Simulation summary

rev-vdW-DF2 gives the reaction Mo(HN(CH3)2)(N(CH3)2)3(NH)* → Mo(N(CH3)2)3(NH)* + HN(CH3)2* on Mo/N-terminated β-Mo2N(001) (remark: the barrier may be too low, as DFT didn't follow the whole path; a much lower path may exist; the saddle is mainly another motion than the bond's breaking) a Mo-N distance in the transition state (breaking bond) of 3.51 Å, a magnitude of the transition state's imaginary frequency (rigid slab) of 95 cm-1, a net Bader charge on the adsorbate in the transition state of -0.62 e and a zero-point correction to the forward barrier of -0.17 eV.
rev-vdW-DF2 gives the reaction Mo(N(CH3)2)4* → Mo(N(CH3)2)3* + N(CH3)2* on Mo(110) precovered with 1.7 N(CH3)2 per nm² (slab cell with a surface area of 1.75 nm²) a Mo-N distance in the transition state (breaking bond) of 2.86 Å, a magnitude of the transition state's imaginary frequency (rigid slab) of 64 cm-1, a net Bader charge on the adsorbate in the transition state of -1.01 e and a zero-point correction to the forward barrier of -0.02 eV.